According to r2SCAN meta-GGA, the (001) surface of orthorhombic La-Au-Ga compound LaAuGa in Imm2 (outermost layer La, subsurface La and 2 Au) has a work function Φ of 2.54 eV.